Computed values

According to LAK on r2SCAN geometries, an O atom (bonded to 2 In, 1 Ga and 1 Zn; to 1 In, 1 Ga and 1 Zn without the defect; 2.84 Å from the defect) at interstitial H (charge -1; as H on metal; nearest metals In at 1.7 Å, Ga at 3.1 Å, Ga at 3.5 Å, Zn at 3.7 Å and Ga at 3.7 Å) in amorphous InGaZnO4 of low density (5.24 g/cm³) (remark: such values missed their lab check; a learned potential made the glass; usually not the lowest form at this charge) has a ¹⁷O QCC (C_Q) of -2.68 MHz.